Relaxed structures from a DFT study of these cases:
- (cyclopentadienyl)tris(dimethylamido)hafnium adsorbed on a full inhibitor layer of butyl(dimethylamino)dimethylsilane (bound by SiMe2(nBu)(NMe2) → SiC8H20N* + ½ H2; 1.9 per nm²) on bare Ru(0001)
- the reaction HfCp(NMe2)3 → C11H22HfN3* + H* (by C-H scission; HfCp(NMe2)3 = (cyclopentadienyl)tris(dimethylamido)hafnium) at a full inhibitor layer of butyl(dimethylamino)dimethylsilane (bound by SiMe2(nBu)(NMe2) → SiC8H20N* + ½ H2; 1.9 per nm²) on bare Ru(0001)
- the reaction HfCp(NMe2)3 → Hf(C5H5)(NMe2)2* + NMe2* (HfCp(NMe2)3 = (cyclopentadienyl)tris(dimethylamido)hafnium) at a full inhibitor layer of butyl(dimethylamino)dimethylsilane (bound by SiMe2(nBu)(NMe2) → SiC8H20N* + ½ H2; 1.9 per nm²) on bare Ru(0001)
- the reaction [C8H20NSi]* + HfCp(NMe2)3 → NMe2* + [C8H20NSi]Hf(C5H5)(NMe2)2* (HfCp(NMe2)3 = (cyclopentadienyl)tris(dimethylamido)hafnium) at a full inhibitor layer of butyl(dimethylamino)dimethylsilane (bound by SiMe2(nBu)(NMe2) → SiC8H20N* + ½ H2; 1.9 per nm²) on bare Ru(0001)
- (cyclopentadienyl)tris(dimethylamido)hafnium adsorbed on a full inhibitor layer of butyl(dimethylamino)dimethylsilane (bound by SiMe2(nBu)(NMe2) → SiC8H20N* + ½ H2; 1.9 per nm²), less one molecule per cell, on bare Ru(0001)
- the reaction HfCp(NMe2)3 → C11H22HfN3* + H* (by C-H scission; HfCp(NMe2)3 = (cyclopentadienyl)tris(dimethylamido)hafnium) at a full inhibitor layer of butyl(dimethylamino)dimethylsilane (bound by SiMe2(nBu)(NMe2) → SiC8H20N* + ½ H2; 1.9 per nm²), less one molecule per cell, on bare Ru(0001)

They can include metastable forms and reference structures, such as a clean host or a free molecule. Learned potentials proposed many of the starting structures, and made any amorphous part.

A slab (C35H83HfN6Ru100Si3), relaxed in r2SCAN+rVV10 with the first 50 atoms held:
228
Lattice="13.485 0 0 -6.7425 11.6784 0 0 0 30" pbc="T T F"
Ru 0 1.557 6
Ru 2.697 1.557 6
Ru 5.394 1.557 6
Ru 8.091 1.557 6
Ru 10.788 1.557 6
Ru -1.349 3.893 6
Ru 1.348 3.893 6
Ru 4.045 3.893 6
Ru 6.742 3.893 6
Ru 9.439 3.893 6
Ru -2.697 6.229 6
Ru 0 6.229 6
Ru 2.697 6.229 6
Ru 5.394 6.229 6
Ru 8.091 6.229 6
Ru -4.046 8.564 6
Ru -1.349 8.564 6
Ru 1.348 8.564 6
Ru 4.045 8.564 6
Ru 6.742 8.564 6
Ru -5.394 10.9 6
Ru -2.697 10.9 6
Ru 0 10.9 6
Ru 2.697 10.9 6
Ru 5.394 10.9 6
Ru 1.348 0.779 8.126
Ru 4.045 0.779 8.126
Ru 6.742 0.779 8.126
Ru 9.439 0.779 8.126
Ru 12.136 0.779 8.126
Ru 0 3.114 8.126
Ru 2.697 3.114 8.126
Ru 5.394 3.114 8.126
Ru 8.091 3.114 8.126
Ru 10.788 3.114 8.126
Ru -1.349 5.45 8.126
Ru 1.348 5.45 8.126
Ru 4.045 5.45 8.126
Ru 6.742 5.45 8.126
Ru 9.439 5.45 8.126
Ru -2.697 7.786 8.126
Ru 0 7.786 8.126
Ru 2.697 7.786 8.126
Ru 5.394 7.786 8.126
Ru 8.091 7.786 8.126
Ru -4.046 10.121 8.126
Ru -1.349 10.121 8.126
Ru 1.348 10.121 8.126
Ru 4.045 10.121 8.126
Ru 6.742 10.121 8.126
Ru 5.4 1.545 10.245
Ru -1.354 3.887 10.233
Ru 1.343 3.878 10.25
Ru 4.049 3.903 10.217
Ru -0.018 6.24 10.238
Ru 2.708 6.235 10.24
Ru -4.067 8.563 10.241
Ru 4.039 8.566 10.247
Ru 0.006 10.905 10.222
Ru -0.009 1.549 10.257
Ru 2.693 1.559 10.262
Ru 8.084 1.556 10.26
Ru 10.788 1.554 10.253
Ru 6.746 3.898 10.26
Ru 9.435 3.896 10.257
Ru -2.697 6.216 10.259
Ru 5.398 6.224 10.262
Ru 8.088 6.228 10.264
Ru -1.327 8.573 10.253
Ru 1.326 8.559 10.264
Ru 6.736 8.574 10.256
Ru -5.412 10.911 10.253
Ru -2.684 10.902 10.257
Ru 2.696 10.894 10.255
Ru 5.392 10.909 10.261
Ru 1.356 0.806 12.303
Ru 4.045 0.787 12.288
Ru 6.742 0.763 12.297
Ru 9.39 0.777 12.29
Ru 0.011 3.106 12.275
Ru 2.703 3.111 12.31
Ru 5.382 3.096 12.304
Ru 8.099 3.086 12.294
Ru 10.774 3.154 12.288
Ru 1.365 5.433 12.257
Ru 4.066 5.415 12.34
Ru 9.456 5.442 12.295
Ru -2.732 7.813 12.276
Ru 2.71 7.805 12.287
Ru 5.366 7.784 12.284
Ru 8.073 7.775 12.286
Ru -4.03 10.142 12.294
Ru 1.335 10.101 12.302
Ru 4.006 10.085 12.28
Ru 12.091 0.793 12.393
Ru -1.299 5.444 12.355
Ru 6.787 5.466 12.398
Ru -0.022 7.713 12.402
Ru -1.384 10.125 12.365
Ru 6.724 10.129 12.364
C -2.567 9.538 14.034
C 4.269 4.103 14.088
N -0.554 6.352 14.112
H 5.009 3.221 14.199
H 1.564 5.783 14.168
H -2.75 8.448 14.249
H -3.616 10.009 14.183
H 9.675 0.834 14.538
H 3.33 3.677 14.509
C 6.66 10.058 14.517
H 1.488 1.52 14.638
H 10.938 2.84 14.597
N 11.797 0.907 14.687
N 6.816 5.408 14.745
H -2.55 6.648 14.744
H 4.781 7.633 14.695
H -0.769 2.816 14.802
H 8.627 4.328 14.769
C 0.629 5.834 14.787
H 5.867 9.367 14.833
H 0.691 10.668 14.766
H 3.719 10.937 14.841
H 3.959 0.663 14.906
H 7.181 3.311 14.861
H 8.491 6.672 14.94
H 7.608 9.621 14.86
H 6.94 7.514 14.97
C 10.501 0.327 15.076
C 11.785 2.314 15.077
H 3.282 6.917 15.1
C 7.62 4.255 15.201
H 0.454 4.839 15.222
C -1.559 6.474 15.164
H 5.658 0.788 15.267
Si 5.082 5.282 15.279
C 7.457 6.616 15.302
H 1.536 9.269 15.435
Si 6.408 11.628 15.433
C 4.317 6.99 15.458
C 1.144 1.072 15.583
H 0.931 6.524 15.592
C 4.715 0.381 15.659
H -1.61 5.527 15.725
C 0.867 10.104 15.692
Si -1.926 10.182 15.701
H -1.297 7.285 15.857
H 1.978 0.498 15.99
H 10.318 0.472 16.149
H 11.627 2.462 16.193
H 0.932 1.895 16.275
H 7.706 4.24 16.297
N -0.38 9.641 16.261
H 7.471 6.589 16.404
H 1.402 10.767 16.395
H -4.178 9.826 16.594
H 4.204 8.769 16.656
H 9.734 5.5 16.845
C 4.329 7.691 16.821
H 4.068 2.056 16.872
C -3.185 9.521 16.93
C 4.387 1.017 17.013
H 5.687 3.572 17.007
C 5.155 4.523 17.005
H -3.186 8.427 16.962
H 2.263 7.338 17.183
H 4.948 10.662 17.206
C 5.885 11.231 17.213
H 5.297 7.579 17.327
H 7.176 9.511 17.321
H 4.143 4.324 17.367
H 0.365 8.019 17.394
H 3.532 0.511 17.478
C -0.173 8.97 17.522
H 6.403 1.521 17.557
H 9.102 2.131 17.668
H 1.566 4.048 17.654
H 5.638 5.187 17.729
C 3.201 7.227 17.735
H 12.413 0.47 17.776
C 10.04 5.407 17.876
H 3.301 6.16 17.949
H -1.493 6.481 17.915
C 6.955 10.4 17.925
C 5.554 0.98 17.994
H 0.381 5.315 17.982
H -1.116 8.756 18.021
H -3.062 9.885 17.953
H -5.59 10.963 17.979
H 9.212 0.432 18.115
H -0.847 11.624 18.116
H 0.437 9.586 18.203
C 0.854 4.427 18.402
C 9.231 1.452 18.524
C -2.27 5.963 18.453
H 1.257 1.814 18.606
N -0.125 3.413 18.741
Hf 11.335 3.451 18.66
H 8.334 4.321 18.832
C 9.283 4.828 18.934
H 3.036 9.078 18.852
C 3.114 8.003 19.041
H 8.354 1.566 19.179
N 10.474 1.717 19.228
H 4.873 2.612 19.25
C 5.191 1.571 19.35
C 0.54 2.252 19.316
H 1.44 4.73 19.283
H 7.761 8.111 19.288
H 5.614 9.434 19.29
C 6.586 9.935 19.329
H -0.178 1.47 19.573
H 2.241 7.704 19.626
H 4 7.838 19.659
H 4.366 1.016 19.803
C -2.265 5.665 19.828
C 7.632 8.996 19.917
H 6.031 1.542 20.048
H -4.879 9.487 19.984
H 6.455 10.805 19.982
H 4.018 11.442 19.961
C 10.028 4.951 20.13
H 1.095 2.522 20.226
C 10.663 0.796 20.323
H -1.486 5.922 20.53
H 11.563 1.044 20.889
H 7.359 8.658 20.919
H 9.812 0.824 21.02
H 9.732 4.591 21.103

A slab (C27H63HfN5Ru100Si2), relaxed in r2SCAN+rVV10 with the first 50 atoms held:
198
Lattice="13.485 0 0 -6.7425 11.6784 0 0 0 27.5" pbc="T T F"
Ru 0 1.557 6
Ru 2.697 1.557 6
Ru 5.394 1.557 6
Ru 8.091 1.557 6
Ru 10.788 1.557 6
Ru -1.349 3.893 6
Ru 1.348 3.893 6
Ru 4.045 3.893 6
Ru 6.742 3.893 6
Ru 9.439 3.893 6
Ru -2.697 6.229 6
Ru 0 6.229 6
Ru 2.697 6.229 6
Ru 5.394 6.229 6
Ru 8.091 6.229 6
Ru -4.046 8.564 6
Ru -1.349 8.564 6
Ru 1.348 8.564 6
Ru 4.045 8.564 6
Ru 6.742 8.564 6
Ru -5.394 10.9 6
Ru -2.697 10.9 6
Ru 0 10.9 6
Ru 2.697 10.9 6
Ru 5.394 10.9 6
Ru 1.348 0.779 8.126
Ru 4.045 0.779 8.126
Ru 6.742 0.779 8.126
Ru 9.439 0.779 8.126
Ru 12.136 0.779 8.126
Ru 0 3.114 8.126
Ru 2.697 3.114 8.126
Ru 5.394 3.114 8.126
Ru 8.091 3.114 8.126
Ru 10.788 3.114 8.126
Ru -1.349 5.45 8.126
Ru 1.348 5.45 8.126
Ru 4.045 5.45 8.126
Ru 6.742 5.45 8.126
Ru 9.439 5.45 8.126
Ru -2.697 7.786 8.126
Ru 0 7.786 8.126
Ru 2.697 7.786 8.126
Ru 5.394 7.786 8.126
Ru 8.091 7.786 8.126
Ru -4.046 10.121 8.126
Ru -1.349 10.121 8.126
Ru 1.348 10.121 8.126
Ru 4.045 10.121 8.126
Ru 6.742 10.121 8.126
Ru 1.346 3.889 10.244
Ru 4.046 3.894 10.245
Ru 6.745 3.887 10.222
Ru 2.687 6.225 10.241
Ru -4.058 8.557 10.242
Ru 0.002 10.9 10.227
Ru 5.392 10.907 10.249
Ru -0.002 1.553 10.262
Ru 2.698 1.555 10.254
Ru 5.391 1.558 10.252
Ru 8.093 1.553 10.251
Ru 10.794 1.558 10.26
Ru -1.35 3.896 10.257
Ru 9.444 3.902 10.253
Ru -2.699 6.218 10.267
Ru 0.002 6.237 10.259
Ru 5.387 6.229 10.25
Ru 8.092 6.229 10.255
Ru -1.331 8.567 10.26
Ru 1.339 8.566 10.254
Ru 4.041 8.568 10.257
Ru 6.742 8.575 10.253
Ru -5.405 10.909 10.264
Ru -2.679 10.905 10.251
Ru 2.698 10.896 10.252
Ru 1.372 0.798 12.326
Ru 4.069 0.812 12.288
Ru 6.737 0.763 12.296
Ru 9.415 0.767 12.279
Ru 0.002 3.149 12.285
Ru 2.717 3.138 12.295
Ru 5.359 3.093 12.29
Ru 8.095 3.1 12.325
Ru 10.811 3.112 12.289
Ru -1.322 5.418 12.293
Ru 1.365 5.407 12.291
Ru 3.998 5.462 12.293
Ru -2.691 7.814 12.283
Ru 2.719 7.785 12.291
Ru 5.352 7.782 12.278
Ru 8.081 7.784 12.281
Ru -4.022 10.144 12.276
Ru -1.381 10.106 12.349
Ru 1.359 10.144 12.289
Ru 4.011 10.097 12.285
Ru 6.741 10.084 12.344
Ru 12.119 0.765 12.39
Ru 6.7 5.468 12.363
Ru 0.043 7.769 12.404
Ru 9.466 5.47 12.481
C -2.339 9.296 14.108
H 1.713 1.459 14.176
H -2.683 8.201 14.194
C 6.871 4.417 14.321
C 8.146 3.66 14.444
C 7.162 5.873 14.401
C 9.233 4.673 14.522
C 8.644 6.014 14.476
C 6.901 9.767 14.463
H 6.266 0.644 14.582
H -3.179 9.858 14.561
N 12.077 0.654 14.689
H 5.933 3.972 14.651
H -0.077 5.588 14.749
N 0.04 7.694 14.723
H 7.867 9.318 14.749
H 9.967 0.48 14.767
H -1.648 6.4 14.849
H 6.484 6.609 14.825
H 6.112 9.099 14.837
H 1.118 10.564 14.822
H 4.093 10.612 14.789
H 11.162 2.532 14.858
H -0.556 2.584 14.896
H 1.921 6.763 14.939
H 9.113 6.879 14.934
H 1.987 8.528 14.916
H 8.194 2.706 14.962
H 10.196 4.472 14.981
C 1.536 0.843 15.097
C 12.056 2.021 15.235
C -0.607 6.444 15.184
C 4.116 11.646 15.158
H 2.455 0.279 15.272
H 4.395 2.193 15.343
C 1.413 7.673 15.277
Si -0.883 9.162 15.281
Si 6.788 11.414 15.275
H 4.664 5.361 15.419
C 6.479 0.319 15.621
C 0.318 10.583 15.581
H 1.486 1.631 15.857
H 7.234 1.019 16.002
H -2.313 11.494 16.022
H 12.023 2.015 16.335
H -0.575 6.361 16.278
H 4.063 11.637 16.256
C 5.195 0.493 16.421
C 4.671 1.921 16.369
H 1.394 7.677 16.378
C 4.566 5.549 16.491
H 0.801 10.353 16.543
Hf 7.702 4.882 16.638
H 4.193 6.579 16.605
H 5.429 2.629 16.715
H 9.977 3.127 16.844
H 7.611 7.735 16.759
H 3.784 4.875 16.87
H -2.217 7.854 16.95
H 3.785 2.051 16.995
C -1.544 8.712 16.99
H 9.251 1.546 17.166
N 5.811 5.368 17.21
C 6.581 11.224 17.158
H -4.265 8.256 17.268
H -2.101 9.552 17.412
H -4.964 10.291 17.412
H 5.969 10.334 17.355
H 5.357 0.185 17.462
C 8.366 7.626 17.547
H 12.774 0.39 17.593
C 9.355 2.572 17.553
N 8.073 3.217 17.738
N 8.737 6.239 17.739
H -0.738 8.473 17.691
H 1.767 0.321 17.766
C -5.562 11.081 17.884
H 7.119 1.484 18.476
H 9.919 2.512 18.497
H 7.932 8.05 18.465
C 5.621 5.705 18.613
C 7.286 2.538 18.743
H 5.264 6.739 18.731
H -2.936 6.626 18.769
H 6.312 3.014 18.857
C 9.607 6.069 18.879
H 9.851 5.015 19.02
H 4.873 5.048 19.081
H 6.553 5.604 19.174
C -5.69 10.781 19.373
H 7.16 9.899 19.512
H -3.82 9.705 19.583
H 7.793 2.55 19.719
H 9.129 6.432 19.804
H -3.695 11.431 19.919
H -6.215 11.61 19.861
C -4.338 10.555 20.036
H -4.436 10.354 21.105

A slab (C27H63HfN5Ru100Si2), relaxed in r2SCAN+rVV10 with the first 50 atoms held:
198
Lattice="13.485 0 0 -6.7425 11.6784 0 0 0 27.5" pbc="T T F"
Ru 0 1.557 6
Ru 2.697 1.557 6
Ru 5.394 1.557 6
Ru 8.091 1.557 6
Ru 10.788 1.557 6
Ru -1.349 3.893 6
Ru 1.348 3.893 6
Ru 4.045 3.893 6
Ru 6.742 3.893 6
Ru 9.439 3.893 6
Ru -2.697 6.229 6
Ru 0 6.229 6
Ru 2.697 6.229 6
Ru 5.394 6.229 6
Ru 8.091 6.229 6
Ru -4.046 8.564 6
Ru -1.349 8.564 6
Ru 1.348 8.564 6
Ru 4.045 8.564 6
Ru 6.742 8.564 6
Ru -5.394 10.9 6
Ru -2.697 10.9 6
Ru 0 10.9 6
Ru 2.697 10.9 6
Ru 5.394 10.9 6
Ru 1.348 0.779 8.126
Ru 4.045 0.779 8.126
Ru 6.742 0.779 8.126
Ru 9.439 0.779 8.126
Ru 12.136 0.779 8.126
Ru 0 3.114 8.126
Ru 2.697 3.114 8.126
Ru 5.394 3.114 8.126
Ru 8.091 3.114 8.126
Ru 10.788 3.114 8.126
Ru -1.349 5.45 8.126
Ru 1.348 5.45 8.126
Ru 4.045 5.45 8.126
Ru 6.742 5.45 8.126
Ru 9.439 5.45 8.126
Ru -2.697 7.786 8.126
Ru 0 7.786 8.126
Ru 2.697 7.786 8.126
Ru 5.394 7.786 8.126
Ru 8.091 7.786 8.126
Ru -4.046 10.121 8.126
Ru -1.349 10.121 8.126
Ru 1.348 10.121 8.126
Ru 4.045 10.121 8.126
Ru 6.742 10.121 8.126
Ru 5.389 1.56 10.249
Ru 1.347 3.89 10.249
Ru 4.046 3.896 10.246
Ru 6.743 3.888 10.226
Ru 9.441 3.901 10.249
Ru 2.688 6.224 10.246
Ru 8.089 6.228 10.248
Ru -4.061 8.555 10.243
Ru -5.395 10.91 10.24
Ru 0.002 10.897 10.231
Ru 2.692 10.903 10.249
Ru 0.003 1.547 10.26
Ru 2.692 1.55 10.252
Ru 8.093 1.554 10.255
Ru 10.798 1.555 10.264
Ru -1.353 3.897 10.255
Ru -2.698 6.215 10.266
Ru -0.001 6.235 10.261
Ru 5.384 6.223 10.255
Ru -1.334 8.567 10.257
Ru 1.342 8.57 10.251
Ru 4.035 8.562 10.251
Ru 6.755 8.568 10.255
Ru -2.68 10.903 10.253
Ru 5.399 10.911 10.251
Ru 1.377 0.781 12.293
Ru 4.029 0.808 12.297
Ru 6.734 0.763 12.295
Ru 9.414 0.766 12.286
Ru 0.006 3.131 12.292
Ru 2.699 3.111 12.305
Ru 5.358 3.092 12.291
Ru 8.092 3.099 12.326
Ru 10.815 3.118 12.288
Ru -1.325 5.417 12.296
Ru 1.365 5.412 12.292
Ru 3.993 5.449 12.296
Ru -2.696 7.812 12.281
Ru 2.689 7.761 12.283
Ru 5.377 7.795 12.288
Ru 8.103 7.791 12.29
Ru -4.05 10.141 12.289
Ru -1.385 10.099 12.344
Ru 4.029 10.103 12.301
Ru 6.698 10.095 12.332
Ru 1.341 10.151 12.29
Ru 12.152 0.803 12.406
Ru 6.696 5.466 12.373
Ru 0.051 7.778 12.406
Ru 9.467 5.463 12.479
C 5.45 9.565 14.036
C -2.351 9.287 14.09
H -2.677 8.186 14.186
H 4.326 9.829 14.171
C 6.864 4.424 14.328
C 7.192 5.876 14.393
C 8.12 3.643 14.462
C 9.227 4.626 14.536
C 8.677 5.981 14.488
H 5.483 8.54 14.473
H -3.202 9.84 14.529
H 6.205 0.694 14.564
N 12.184 0.743 14.745
H 5.916 4.006 14.665
N 0.066 7.752 14.732
H 10.138 0.165 14.847
H 10.434 1.907 14.84
H 0.055 5.643 14.794
H 6.53 6.625 14.818
H -0.887 2.804 14.916
H -1.555 6.377 14.864
H 9.166 6.838 14.939
H 1.99 6.91 14.931
H 1.97 8.68 14.911
H 1.053 10.652 14.902
H -5.019 11.467 14.879
H 0.547 1.776 14.956
H 8.142 2.692 14.988
H 10.193 4.392 14.973
C 10.803 0.95 15.223
H 4.289 2.235 15.187
C -0.521 6.478 15.209
C -0.488 1.853 15.292
H 4.639 5.453 15.307
C 1.443 7.796 15.274
Si -0.916 9.187 15.284
Si 6.082 10.806 15.28
C 6.342 0.374 15.618
C 0.222 10.653 15.624
C -5.578 10.925 15.648
H -5.17 9.911 15.683
H -2.476 11.529 15.843
H 7.05 1.092 16.054
C 4.461 1.95 16.232
C 4.994 0.526 16.312
H 10.767 0.964 16.318
H -0.496 6.414 16.305
H -0.519 1.865 16.392
C 4.511 5.689 16.366
H 4.166 6.734 16.427
H 1.435 7.797 16.375
Hf 7.625 4.962 16.646
H 7.623 7.84 16.625
H 0.665 10.447 16.61
H -5.401 11.398 16.619
H 5.166 2.663 16.669
H 3.694 5.056 16.742
H 4.16 10.25 16.737
H 3.508 2.055 16.758
H -2.276 7.849 16.917
C 5.244 10.305 16.905
H 9.835 3.087 17.028
C -1.606 8.709 16.974
N 5.725 5.502 17.137
H 5.554 9.26 17.064
H 5.079 0.211 17.36
H 9.005 1.57 17.417
H -4.354 8.388 17.366
H -2.174 9.548 17.384
C 8.256 7.743 17.515
C 9.148 2.613 17.739
N 8.618 6.358 17.746
H -0.814 8.472 17.692
N 7.891 3.323 17.813
H 11.997 0.474 18.049
C 5.532 11.098 18.18
H 7.683 8.157 18.361
H 6.609 11.099 18.384
H 6.806 1.648 18.503
C 5.492 5.898 18.519
H 5.163 6.947 18.583
H 9.659 2.586 18.714
C 7.002 2.698 18.768
H 6.046 3.218 18.806
C 9.413 6.207 18.945
H -3.128 6.766 18.884
H 4.704 5.284 18.979
H 9.649 5.156 19.117
H 6.397 5.788 19.12
H 3.72 10.559 19.2
C 4.798 10.555 19.402
H 5.077 9.505 19.546
H 7.439 2.701 19.778
H 8.876 6.582 19.831
H 11.537 0.715 20.55
C 5.09 11.348 20.668
H 6.157 11.333 20.903
H 4.553 10.947 21.53

A slab (C16H40N2Ru100Si2), relaxed in r2SCAN+rVV10 with the first 50 atoms held:
160
Lattice="13.485 0 0 -6.7425 11.6784 0 0 0 27.5" pbc="T T F"
Ru 0 1.557 6
Ru 2.697 1.557 6
Ru 5.394 1.557 6
Ru 8.091 1.557 6
Ru 10.788 1.557 6
Ru -1.349 3.893 6
Ru 1.348 3.893 6
Ru 4.045 3.893 6
Ru 6.742 3.893 6
Ru 9.439 3.893 6
Ru -2.697 6.229 6
Ru 0 6.229 6
Ru 2.697 6.229 6
Ru 5.394 6.229 6
Ru 8.091 6.229 6
Ru -4.046 8.564 6
Ru -1.349 8.564 6
Ru 1.348 8.564 6
Ru 4.045 8.564 6
Ru 6.742 8.564 6
Ru -5.394 10.9 6
Ru -2.697 10.9 6
Ru 0 10.9 6
Ru 2.697 10.9 6
Ru 5.394 10.9 6
Ru 1.348 0.779 8.126
Ru 4.045 0.779 8.126
Ru 6.742 0.779 8.126
Ru 9.439 0.779 8.126
Ru 12.136 0.779 8.126
Ru 0 3.114 8.126
Ru 2.697 3.114 8.126
Ru 5.394 3.114 8.126
Ru 8.091 3.114 8.126
Ru 10.788 3.114 8.126
Ru -1.349 5.45 8.126
Ru 1.348 5.45 8.126
Ru 4.045 5.45 8.126
Ru 6.742 5.45 8.126
Ru 9.439 5.45 8.126
Ru -2.697 7.786 8.126
Ru 0 7.786 8.126
Ru 2.697 7.786 8.126
Ru 5.394 7.786 8.126
Ru 8.091 7.786 8.126
Ru -4.046 10.121 8.126
Ru -1.349 10.121 8.126
Ru 1.348 10.121 8.126
Ru 4.045 10.121 8.126
Ru 6.742 10.121 8.126
Ru 5.39 1.559 10.245
Ru -2.697 6.22 10.246
Ru 2.695 6.228 10.247
Ru -4.058 8.559 10.243
Ru 4.037 8.555 10.249
Ru -5.395 10.904 10.241
Ru 0.003 10.898 10.231
Ru 2.686 10.904 10.25
Ru -0.003 1.55 10.262
Ru 2.696 1.556 10.254
Ru 8.09 1.56 10.262
Ru 10.795 1.551 10.259
Ru -1.352 3.891 10.253
Ru 1.346 3.89 10.253
Ru 4.046 3.894 10.251
Ru 6.741 3.892 10.251
Ru 9.435 3.89 10.256
Ru -0.003 6.237 10.257
Ru 5.392 6.222 10.258
Ru 8.086 6.229 10.25
Ru -1.335 8.562 10.251
Ru 1.34 8.567 10.259
Ru 6.75 8.571 10.258
Ru -2.683 10.903 10.253
Ru 5.399 10.91 10.252
Ru 1.374 0.78 12.292
Ru 4.023 0.811 12.296
Ru 6.74 0.784 12.305
Ru 9.402 0.783 12.295
Ru 0.012 3.127 12.294
Ru 2.695 3.111 12.306
Ru 5.39 3.118 12.302
Ru 8.088 3.117 12.302
Ru 10.771 3.141 12.295
Ru -1.361 5.416 12.296
Ru 1.368 5.421 12.288
Ru 4.039 5.436 12.306
Ru 6.75 5.445 12.305
Ru 9.427 5.434 12.304
Ru 8.088 7.747 12.301
Ru -2.726 7.791 12.3
Ru 2.687 7.758 12.29
Ru 5.409 7.775 12.319
Ru -4.038 10.136 12.302
Ru -1.389 10.088 12.331
Ru 1.337 10.144 12.295
Ru 4.032 10.091 12.296
Ru 6.691 10.102 12.337
Ru 12.142 0.805 12.408
Ru 0.038 7.769 12.412
C -2.419 9.29 14.048
C 5.445 9.567 14.033
H -2.783 8.199 14.185
H 4.307 9.789 14.156
H 6.172 0.636 14.472
H 5.52 8.541 14.466
H -3.253 9.867 14.498
N 12.124 0.764 14.738
N -0.002 7.735 14.716
H 10.068 0.212 14.822
H 10.379 1.955 14.817
H -0.037 5.625 14.788
H 1.027 10.574 14.836
H -0.934 2.823 14.905
H -1.642 6.375 14.852
H 1.915 8.638 14.911
H -5.063 11.405 14.899
H 0.496 1.782 14.95
H 1.909 6.87 14.96
C 10.735 0.993 15.202
H 4.462 2.354 15.213
C -0.607 6.468 15.194
C -0.539 1.872 15.281
C 1.37 7.768 15.278
Si -0.981 9.181 15.252
Si 6.015 10.824 15.297
C 6.372 0.357 15.53
C 0.198 10.619 15.561
C -5.65 10.927 15.688
H -5.277 9.902 15.797
H 7.131 1.071 15.872
H -2.455 11.623 15.863
C 4.617 2.031 16.248
C 5.073 0.58 16.294
H 10.678 1.012 16.297
H -0.585 6.411 16.289
H -0.573 1.889 16.379
H 1.343 7.788 16.377
H 0.642 10.419 16.547
H -5.475 11.456 16.629
H 5.363 2.694 16.693
H 4.066 10.286 16.724
H 3.674 2.173 16.782
H -2.437 7.926 16.867
C -1.721 8.748 16.928
C 5.148 10.332 16.902
H 5.45 9.288 17.067
H 5.199 0.254 17.334
H -2.253 9.621 17.313
H -0.958 8.482 17.666
H 11.898 0.506 18.039
C 5.433 11.132 18.175
H 6.509 11.132 18.381
H 3.621 10.6 19.199
C 4.698 10.591 19.399
H 4.973 9.54 19.541
H 11.448 0.752 20.548
C 4.999 11.384 20.663
H 6.067 11.365 20.891
H 4.467 10.982 21.527
